DFT results

## BeSe2 [Pa-3], at 2 GPa
PBEsol+D3 results
ΔH relative to Pnnm: -43.12 meV/atom